* Ga2 Mn1 Ti1 (P4/mmm): DFT (r2SCAN) net magnetic moment 0.8 μB per atom